DFT results

When HfVS$_4$ in P$\bar{3}$m1, trigonal is calculated with PBEsol+DMFT, the largest lasting moment of a d shell in the paramagnet is 0.887 μB, the largest instantaneous moment of a d shell is 1.907 μB and the mass enhancement of the quasiparticles is 1.797.